| compound | symmetry | case | functional | volume per atom [Å3/atom] |
|---|---|---|---|---|
| LiAu | P4/nmm, No. 129 | 2 + 2 superlattice | r2SCAN | 16.0 |
| HfFe2Sn | Fm-3m, No. 225 | - | HSE06 | 14.5 |
| Ta2Si | I4/mcm, No. 140 | -1.2% biaxial strain in the (110) plane | HSE06 | 15.8 |
| In2GaAlN4 | P3m1, No. 156 | - | PET-OMAD-S (machine-learned potential) | 13.2 |
| MgCd3SeTe3 | R3m, No. 160 | - | CAM-B3LYP | 33.2 |
| Ba2CuPtGe6 | Amm2 | - | LDA | 20.4 |
| Fe2Si | P-3m1, No. 164 | -0.5% biaxial strain in the (0001) plane | TM | 10.4 |
| KCdCl2Br | P4/mmm | - | vdW-DF-cx | 29.4 |
| SrRuP | P4/nmm, No. 129 | -0.8% biaxial strain in the (001) plane | SevenNet-0 (machine-learned potential) | 25.1 |
| MoCo2 | Immm, No. 71 | - | PET-OMat-S (machine-learned potential) | 12.1 |
| CsRb2TlCl6 | R3 | - | r2SCAN | 37.5 |
| HgZn4Te5 | I-4m2, No. 119 | at 6 GPa | Stillinger-Weber (force field) | 26.7 |
| ZrZnGa | C2/m | - | BEEF-vdW | 17.6 |
| NaO2Cl | Cmcm, No. 63 | - | PBEsol | 15.1 |
| Ga2AlPAs2 | I-4m2 | +1.6% biaxial strain in the (001) plane | GFN1-xTB (tight binding) | 23.0 |
| Ti3C2Sn MAX phase | - | - | LDA | 12.7 |